At the DFT-LDA level, an ultrathin sheet of Sn3MgO4 (space group Pmm2) (1-layer-thick film) (remark: doubtful) shows an E_vac − E_CBM of 2.72 eV. At the GGA-PBE level, the (100) facet of Co2GeSi (space group P21) (4.5 Å slab) shows an average distance from each atom to its closest neighbor of 2.346 Å, a height difference between the highest and lowest nuclei in the film of 3.140 Å and a minimum distance between any two atoms of 2.298 Å. At the PET-OMAD-S (machine-learned potential) level, In substituting for Zn in SrPdZnSi2 (space group I-4m2) (1 in 5) shows a substitutional energy of 0.43 eV. According to GGA-PBE, the (11-20) facet of Al6NiPt3 (space group P3m1) (6.2 Å slab) has a WF of 4.60 eV. According to GGA-PBEsol, the (11-20) facet of Fe2AsI (space group P-6m2) (7.5 Å slab) has a spin polarisation near the Fermi level of -40.43 % and a maximum spin magnetic moment on a single atom of 2.483 Bohr magnetons. At the GGA-PBE level, the (100) facet of Al2NiTa (space group I-4m2) (5.6 Å slab) shows a WF of 4.45 eV. At the rVV10 level, an ultrathin sheet of V2Cl2FBr3 (remark: doubtful) shows a WF of 5.89 eV. At the GGA-PBE level, the (11-20) facet of Cd4S3Se (space group P3m1) (10.6 Å slab) shows an E_vac − E_CBM of 4.37 eV. According to GGA-PBEsol, B4 magnesium selenide has a cell length a of 4.219 Å, a length of lattice vector c of 6.782 Å, a crystal density of 3.280 g/cm^3, an average distance from each atom to its closest neighbor of 2.569 Å and an average bond length from Se to its 4 closest atoms of 2.571 Å. Measurements on it find a = 4.145, c = 6.723 Å (hexagonal). Measurements on MgSe (cubic) find a density of 4.2 g/cm³. According to GGA-PBEsol, the (110) facet of TiHfSi4 (space group F222) (8.5 Å slab) has an E_surf of 2.38 J/m². According to r²SCAN, the (10-10) surface of In3Al3SbP2As3 (space group P31m) (6.2 Å film) has an E_vac − E_CBM of 4.30 eV. According to GGA-PBE, the (100) facet of α-ThSi2-type lanthanum disilicide (space group I41/amd) (4.3 Å slab) has a WF of 3.01 eV. At the GGA-PBE level, VTaC2 (space group P4/mmm) shows a single-crystal elastic constant C33 of 666.5 GPa, a single-crystal elastic constant C44 of 175.9 GPa and a polycrystalline Poisson's ratio ν (Hill average) of 0.225. At the GGA-PBE level, the (100) facet of MnP-type nickel germanide (8.1 Å slab) shows an E_surf of 1.70 J/m². According to HSE06@PBE, the (11-20) facet of ZnMgSe2 (space group P3m1) (4.1 Å slab) has an ionization potential (IP) of 6.79 eV. According to GGA-PBEsol, substitutional P on the S site (site 2 of 2) in Zn2SSe (space group I-42m) (12.5% P doping) has a computed largest spacing between adjacent energy levels near the Fermi level of 1.370 eV and a computed gap between the highest occupied and lowest unoccupied levels of 0.000 eV. At the GGA-PBEsol level, Ti2ZrN3 (space group P-3m1) shows a cell length a of 3.063 Å and a length of lattice vector c of 7.492 Å. At the MACE-MPA-0+D3(BJ) (machine-learned potential) level, In5GaAl2P6Sb2 (space group Pm) shows an atomic volume of 25.4 Å³/atom. According to GGA-PBE, a neutral Ge vacancy defect (site 2 of 2) in Ge3SiO8 (space group Immm) (36 atoms per supercell) (remark: doubtful: the moment doesn't fit the electron count, so bands are partly filled on this k-mesh) has a computed largest spacing between adjacent energy levels near the Fermi level of 2.016 eV and a computed gap between the highest occupied and lowest unoccupied levels of 0.000 eV. According to GGA-PBEsol, AlSc3Y2N6 (space group Cm) has an atomic volume of 11.9 Å³/atom. At the MACE-MPA-0 (machine-learned potential) level, substitutional Zn on the Al site in AlNb6SiC4 (space group P-6m2) (1 in every 4 substituted) shows a substitutional energy of 0.73 eV. According to PET-OMAD-S (machine-learned potential), the (11-20) facet of ZnCdSrAs2 (space group P3m1) (6.5 Å slab) has an E_surf of 0.63 J/m². At the MACE-MPA-0 (machine-learned potential) level, Al2TaTi (space group Pmmm) shows an atomic volume of 16.3 Å³/atom. At the GGA-PBE level, the (11-20) facet of ZnMgO2 (space group P-6m2) (3.5 Å slab) shows an E_vac − E_CBM of 3.37 eV. According to GGA-PBE, the (0001) facet of tin (space group P63/mmc) (hydrogen-terminated film, 15.1 Å thick) (remark: doubtful) has a DOS within ~0.2 eV of EF of 0.024 states/eV per atom. According to MACE-MPA-0 (machine-learned potential), half-Heusler NiTiSi has a lowest Γ-point phonon frequency excluding acoustic modes (imaginary reported as negative) of 235.9 1/cm. According to GGA-PBEsol, a (110)-oriented slab of NiCoSi2 (film thickness ca. 9 Å, Miller indices {110} in the underlying tetragonal lattice, Fe substitution at the outermost Co positions) has a DOS within ~0.2 eV of EF of 0.731 states/eV per atom, a spin polarisation near the Fermi level of -30.12 % and a maximum spin magnetic moment on a single atom of 1.278 Bohr magnetons. At the GGA-PBEsol level, the (010) facet of Ge3Si2C (space group Cm) (5.4 Å slab) shows a WF of 4.93 eV. According to GGA-PBEsol, Hg2Cs4TeS3 (space group Pm) has a mean shortest distance from S to any other atom of 2.321 Å and a mean shortest distance from Te to any other atom of 2.582 Å. At the r²SCAN level, substitutional Cu on the Ag site in ZnAgMg2 (space group Fm-3m) (1 in every 8 substituted) shows a substitutional energy of 0.31 eV. According to DFT-LDA, As substituting for Te (next to 3 Sc) in ScGeSbTe4 (space group R3m) (1 in 16) has a DOS within ~0.4 eV of EF of 0.134 states/eV per atom. At the GGA-PBEsol level, F substituting for O in rutile TiO2 (space group P42/mnm) (1 in 16) shows a substitutional energy of -0.45 eV.